DFT results

| Compound | Symmetry | Case | observed | Functional | Remark | Result |
|---|---|---|---|---|---|---|
| LaY₂Cd | Pmm2 | with the lattice vectors of LaY₂In | - | HISS+SOC | - | calculated band gap 0.00 eV |
| TiRhNiCu | Pmmm | with the lattice vectors of HfRhNiCu | - | PBEsol | - | lowest optical phonon at the zone centre (negative if imaginary) 128.3 cm⁻¹ |
| NbSnS₂Se₂ | P1̄ | - | - | r2SCAN+D3(BJ) | - | density of states within about 0.4 eV of the Fermi level 0.344 states/eV per atom; highest zone-centre vibration of the computed cell 306.9 cm⁻¹ |
| Ta₄GaSiN₂ | P6̄m2 | - | - | LDA | doubtful: it includes the strain energy of another functional's geometry | energy of formation -0.82 eV per atom |
| LiInTe₂ | P3m1 | - | - | RPA@r2SCAN | - | energy of formation -0.63 eV per atom |
| SrMn₂C₂ | I4/mmm | - | - | MACE-MPA-0 (machine-learned potential) | - | energy of formation -0.15 eV per atom |
| SnO₂ | Cc | - | SnO2 (tetragonal, P42/mnm): formation enthalpy -577.63 kJ/mol, or -1.9956 eV/atom (298 K) | PBEsol | - | energy of formation -1.31 eV per atom |
| ScIrRhGa | F4̄3m | - | - | PBEsol | - | energy of formation -0.89 eV per atom |